Simulation summary

DD-PBE0 on HSE06 geometries run on cubic gallium(III) arsenide, O(As)–H(i) complex, charge +1, spin 1/2, about Cs symmetry, nucleus: As with 4 Ga at 2.45 to 2.46 Å, 2.45 Å from the atom with the most spin (remark: this charge is never the stable one; the isotropic part lacks core polarization) finished: Fermi contact hyperfine constant of ⁷⁵As = 39.6 MHz, ⁷⁵As anisotropic hyperfine constant b (A∥ = a + 2b) = 13.8 MHz